Simulation summary

Within DFT (PBEsol), Rb2Au6Se3S [Cm] is found to have a mean distance between the rubidium site and the 18 closest atoms of 3.879 Å.